First-principles data

1. uncharged 180° domain wall in an SnS-type monolayer of PbSnS2 (Sn and S above, Pb and S below), 10-cell periodic supercell containing two walls, started on an upper-metal row: LDA (remark: not checked against measurements; the walls overlap; the wall may be at a saddle, and functionals differ widely) σDW (negative if stripe domains are more stable) 1.61 meV/Å, ratio of the peak polar displacement between domain walls to that of the monodomain layer 0.30
2. uncharged 180° domain wall in an NbOI2-type monolayer of NbOFCl (F above, Cl below), started between two pairs of chains, two walls per 4 cells: r2SCAN+rVV10 (remark: not checked against measurements; the wall may be at a saddle, and functionals differ widely) σDW (negative if stripe domains are more stable) -0.66 meV/Å, domain-wall width estimated from the steepest between-row gradient 3.3 Å, ratio of the peak polar displacement between domain walls to that of the monodomain layer 1.05
3. an uncharged 180° domain wall in an NbOI2-type monolayer of NbOCl2, at +4% strain along the metal-oxygen chain axis with the other axis held, started within a pair of chains, two walls per 4 cells: PBEsol (remark: not checked against measurements; the wall may be at a saddle, and functionals differ widely) σDW (negative if stripe domains are more stable) 2.25 meV/Å, domain-wall width estimated from the steepest between-row gradient 3.0 Å, ratio of the peak polar displacement between domain walls to that of the monodomain layer 1